Computed values

Within DD-r2SCAN, a defect pair of Mg incorporated on the Ga sublattice and a vacant Ga site in β-gallium oxide (C2/m) (Ga site of CN 4 (mean Ga–O 1.84 Å) plus Ga site of CN 6 (mean Ga–O 2.00 Å), net spin 1 μB at charge +1, 2 μB at charge 0, metastable at charges +1 and 0) (remark: the same atoms are lower as another defect; may be a broken-symmetry spin state; one charge is never the lowest (negative U); the pair isn't bound at some charges) is found to have a total mass-weighted distortion ΔQ (+1/0) of 2.46 amu^½ Å and a largest atomic displacement between the +1 and 0 charge states of 0.14 angstrom. Within DD-r2SCAN, a defect pair of Mg incorporated on the Ga sublattice and a vacant N site in alpha-gallium nitride (total magnetic moment 1 μB for q = +1 and 0 μB for q = 0) (remark: one charge is never the lowest (negative U)) is found to have a total mass-weighted distortion ΔQ (+1/0) of 3.61 amu^½ Å and a largest atomic displacement between the +1 and 0 charge states of 0.26 angstrom. Within HISS, C on O's site next to a vacancy of O in monoclinic HfO2 (P21/c) (on the O site with 3 Hf neighbours at a mean 2.08 Å and the O site with 3 Hf neighbours at a mean 2.08 Å, net spin 1 μB at charge +3 and 0 μB at charge +2, in a metastable form at charge +2) (remark: it has rearranged away from the named sites; one charge is never the lowest (negative U)) is found to have a total mass-weighted distortion ΔQ (+3/+2) of 3.74 amu^½ Å and a largest atomic displacement between the +3 and +2 charge states of 0.21 angstrom. Within r2SCAN meta-GGA, Cu on Zn's site in wurtzite ZnO (P63mc) (net spin 2 μB at charge +1 and 1 μB at charge 0) is found to have a total mass-weighted distortion ΔQ (+1/0) of 1.36 amu^½ Å and a largest atomic displacement between the +1 and 0 charge states of 0.11 angstrom. Within DD-r2SCAN, Ir incorporated on the Zr sublattice in m-zirconia (total magnetic moment 2 μB for q = +1 and 1 μB for q = 0) (remark: the spin is unsure) is found to have a total mass-weighted distortion ΔQ (+1/0) of 1.65 amu^½ Å and a largest atomic displacement between the +1 and 0 charge states of 0.12 angstrom. interstitial C near the interface of nitrided SiO2 on the polar faces of 4H-SiC (0.6 Å into the amorphous SiO2 from interface 2, the C face, (000-1), of 4H-SiC against nitrided SiO2, bonded to 1 C + 3 Si at charge +2, bonded to 1 C + 2 Si at charge -4) was studied in HSE06 hybrid DFT (remark: one site in one model; includes a wider rearrangement of the stack; its depth differs with its charge; this method missed its lab check; includes rebonding), where its mass-weighted distortion ΔQ (+2/0) equals 7.0 amu^½ Å. Ag incorporated on the Si sublattice in α-quartz silica (total magnetic moment 0 μB for q = -1 and 1 μB for q = -2) was studied in r2SCAN meta-GGA, where its total mass-weighted distortion ΔQ (-1/-2) equals 8.50 amu^½ Å and its largest atomic displacement between the -1 and -2 charge states equals 0.59 angstrom. Within r2SCAN meta-GGA, a defect pair of Mg incorporated on the Zn sublattice and N incorporated on the O sublattice in IGZO (P2/m) (no cation disorder, O site with first shell of 2 Ga + 2 Zn at mean distance 2.03 Å, net spin moment 1 μB in charge state 0 and 0 μB in charge state -1) (remark: the pair isn't bound at some charges) is found to have a total mass-weighted distortion ΔQ (0/-1) of 2.98 amu^½ Å and a largest atomic displacement between the 0 and -1 charge states of 0.20 angstrom. Within HISS, a vacant Al site in θ-alumina (Al site with 4 O ligands, mean bond length 1.77 Å, net spin moment 3 μB when the charge is 0 and 2 μB when it is -1) (remark: the spin is unsure) is found to have a total mass-weighted distortion ΔQ (0/-1) of 1.79 amu^½ Å and a largest atomic displacement between the 0 and -1 charge states of 0.20 angstrom. Within HSE06 hybrid DFT, oxygen vacancy near the GeO2/Ge(110) interface (z = 4.4 Å into a-GeO2 (z = 0 at interface 1), bonding neighbors: 2 Ge) (remark: one site in one model; one charge is only metastable; this method missed its lab check; includes rebonding) is found to have a mass-weighted distortion ΔQ (+2/0) of 22.7 amu^½ Å. Sc on Hf's site next to a vacancy of O in HfZrO4 (Pc) (on the O site with 2 Hf + 1 Zr neighbours at a mean 2.11 Å, net spin 1 μB at charge -2 and 0 μB at charge -3, in a metastable form at charge -2) was studied in r2SCAN meta-GGA (remark: the pair isn't bound at some charges), where its total mass-weighted distortion ΔQ (-2/-3) equals 4.90 amu^½ Å and its largest atomic displacement between the -2 and -3 charge states equals 0.50 angstrom. Within DD-r2SCAN, a defect pair of S incorporated on the N sublattice and a vacant Al site in w-aluminum nitride (N↑ − N↓ equivalent to 2 μB at q = 0 and 1 μB at q = -1, higher-lying local minimum at q = -1) is found to have a total mass-weighted distortion ΔQ (0/-1) of 1.23 amu^½ Å and a largest atomic displacement between the 0 and -1 charge states of 0.12 angstrom. As on B's site in cubic BAs (F-43m) (net spin 0 μB at charge +2 and 1 μB at charge +1) was studied in DD-r2SCAN, where its total mass-weighted distortion ΔQ (+2/+1) equals 0.79 amu^½ Å and its largest atomic displacement between the +2 and +1 charge states equals 0.04 angstrom. Within HSE06 hybrid DFT, Ni incorporated on the Ti sublattice in anatase titanium dioxide (total magnetic moment 1 μB for q = -1 and 2 μB for q = -2) is found to have a total mass-weighted distortion ΔQ (-1/-2) of 1.95 amu^½ Å and a largest atomic displacement between the -1 and -2 charge states of 0.24 angstrom. Within HSE06 hybrid DFT, Al incorporated on the Sn sublattice in tetragonal rutile tin dioxide (total magnetic moment 1 μB for q = 0 and 0 μB for q = -1) is found to have a total mass-weighted distortion ΔQ (0/-1) of 2.72 amu^½ Å and a largest atomic displacement between the 0 and -1 charge states of 0.19 angstrom. O-site N near the a-Al2O3/a-InGa3Zn2O8 interface (z = 5.2 Å into a-Al2O3 (z = 0 at interface 1), bonding neighbors: 4 Al) was studied in HSE06 hybrid DFT (remark: one site in one model; a metastable level; includes a wider rearrangement of the stack; not converged with the cell's size; this method missed its lab check; includes rebonding), where its mass-weighted distortion ΔQ (+4/+3) equals 12.9 amu^½ Å. Within HSE06 hybrid DFT, interstitial hydrogen near the interface of an Al2O3 layer on In-terminated InP(001) (4.4 Å into the amorphous Al2O3 from interface 1, the upper cation-terminated (001) face of InP against Al2O3, bonded to 1 O at charge +1, bonded to 2 Al at charge -1) (remark: one site in one model; a metastable level; this method missed its lab check; includes rebonding) is found to have a mass-weighted distortion ΔQ (0/-1) of 5.3 amu^½ Å. A defect pair of a substitutional In atom and an O interstitial in silicon-I (total magnetic moment 0 μB for q = +1 and 1 μB for q = 0) was studied in HSE06 hybrid DFT, where its total mass-weighted distortion ΔQ (+1/0) equals 3.29 amu^½ Å and its largest atomic displacement between the +1 and 0 charge states equals 0.26 angstrom. Within HSE06 hybrid DFT, a defect pair of a H interstitial and an O interstitial in zincblende Si0.5Ge0.5 (atomically ordered alloy, net magnetization 0 μB/cell (q = +1), 1 μB/cell (q = 0), metastable structure at q = +1) (remark: one charge is never the lowest (negative U)) is found to have a total mass-weighted distortion ΔQ (+1/0) of 4.78 amu^½ Å and a largest atomic displacement between the +1 and 0 charge states of 0.46 angstrom. Within HSE06 hybrid DFT, P incorporated on the Si sublattice in sinoite (disilicon dinitride oxide) (total magnetic moment 0 μB for q = +1 and 1 μB for q = 0) (remark: one charge is never the lowest (negative U)) is found to have a total mass-weighted distortion ΔQ (+1/0) of 3.13 amu^½ Å and a largest atomic displacement between the +1 and 0 charge states of 0.53 angstrom. Within HSE06 hybrid DFT, interstitial O near the interface of ZrO2/SiO2 on Si(001) (1.5 Å into the amorphous SiO2 from interface 3, the second interface of SiO2 with ZrO2, bonded to 1 O + 1 Si at charge 0, bonded to 2 Si at charge -2) (remark: one site in one model; one charge is only metastable; not converged with the cell's size; this method missed its lab check; includes rebonding) is found to have a mass-weighted distortion ΔQ (0/-1) of 6.9 amu^½ Å. the oxygen interstitial (O_i) in the vicinity of the Si(001)–SiO2 interface (structural model 3) (2.4 Å from interface 1 in a-SiO2, bonded to 2 Si for q = 0 and to 2 Si for q = -2) was studied in HSE06 hybrid DFT (remark: one site in one model; the defect moves or rebonds away from this site; its depth differs with its charge; this method missed its lab check; includes rebonding), where its mass-weighted distortion ΔQ (-1/-2) equals 6.6 amu^½ Å. A vacant W site in 2H-tungsten diselenide (total magnetic moment 3 μB for q = -1 and 2 μB for q = -2) was studied in r2SCAN meta-GGA (remark: the spin is unsure; an unsure charge correction), where its total mass-weighted distortion ΔQ (-1/-2) equals 3.46 amu^½ Å and its largest atomic displacement between the -1 and -2 charge states equals 0.16 angstrom. interstitial H near the interface of amorphous HfO2 on amorphous In2O3 (4.9 Å into the amorphous In2O3 from interface 1, bonded to 1 O at charge +1, bonded to 1 In at charge -1) was studied in HSE06 hybrid DFT (remark: one site in one model; one charge is only metastable; this method missed its lab check; includes rebonding), where its mass-weighted distortion ΔQ (+1/-1) equals 14.4 amu^½ Å. Tc incorporated on the Ti sublattice in antiferrodistortive strontium titanate (total magnetic moment 3 μB for q = 0 and 2 μB for q = -1) was studied in DD-r2SCAN (remark: depends on the cell's size; may include a distortion of the host itself), where its total mass-weighted distortion ΔQ (0/-1) equals 2.02 amu^½ Å and its largest atomic displacement between the 0 and -1 charge states equals 0.09 angstrom. near-interfacial V_O in an amorphous La2O3/HfO2 bilayer, both layers amorphous (a-HfO2 side, 1.3 Å from interface 1, local coordination 3 Hf + 1 La) was studied in HSE06 hybrid DFT (remark: one site in one model; the glass itself may hold the carrier; not converged with the cell's size; this method missed its lab check; includes rebonding), where its mass-weighted distortion ΔQ (0/-2) equals 19.9 amu^½ Å. Within r2SCAN meta-GGA, a defect pair of C incorporated on the N sublattice and a vacant N site in β-silicon nitride (on N bonded to 3 Si at 1.74 Å on average and N bonded to 3 Si at 1.74 Å on average, magnetization 1 μB per cell at charge -1 and 0 μB per cell at charge -2, not the lowest-energy form at charge -1) (remark: the pair isn't bound at some charges) is found to have a total mass-weighted distortion ΔQ (-1/-2) of 1.64 amu^½ Å and a largest atomic displacement between the -1 and -2 charge states of 0.22 angstrom. A defect pair of Te incorporated on the As sublattice and a vacant Ga site in zincblende gallium arsenide (total magnetic moment 1 μB for q = -1 and 0 μB for q = -2) was studied in HSE06 hybrid DFT, where its total mass-weighted distortion ΔQ (-1/-2) equals 3.31 amu^½ Å and its largest atomic displacement between the -1 and -2 charge states equals 0.23 angstrom. Within HSE06 hybrid DFT, a Ga vacancy near the Al2O3/As-terminated In0.5Ga0.5As(001) interface (2.4 Å into the In0.5Ga0.5As from interface 1, the upper As-terminated (001) face of In0.5Ga0.5As against Al2O3, site bonded to 4 As) (remark: one site in one model; one charge is only metastable; includes a wider rearrangement of the stack; not converged with the cell's size; this method missed its lab check; includes rebonding) is found to have a mass-weighted distortion ΔQ (-1/-3) of 32.8 amu^½ Å. Within HSE06 hybrid DFT, interstitial O near the interface of amorphous ZrO2 on amorphous SiO2 (0.4 Å into the amorphous ZrO2 from interface 1, bonded to 1 O + 1 Zr at charge +2, bonded to 1 Si + 1 Zr at charge -2) (remark: one site in one model; includes a wider rearrangement of the stack; not converged with the cell's size; this method missed its lab check; includes rebonding) is found to have a mass-weighted distortion ΔQ (0/-2) of 17.0 amu^½ Å. Pd incorporated on the Mg sublattice in rocksalt magnesium oxide (total magnetic moment 2 μB for q = 0 and 1 μB for q = -1) was studied in r2SCAN meta-GGA, where its total mass-weighted distortion ΔQ (0/-1) equals 1.50 amu^½ Å and its largest atomic displacement between the 0 and -1 charge states equals 0.18 angstrom. Within HSE06 hybrid DFT, Pd on C's site in C (Fd-3m) (net spin 0 μB at charge +2 and 1 μB at charge +1) is found to have a total mass-weighted distortion ΔQ (+2/+1) of 1.33 amu^½ Å and a largest atomic displacement between the +2 and +1 charge states of 0.12 angstrom.